Ag3InAl2Se6 [I212121]; DFT-HSE06; D_calc: 5.166 g/cm3; average nearest-neighbor distance: 2.500 Å; unit-cell parameter a: 6.044 Å; b: 6.060 Å; c: 33.92 Å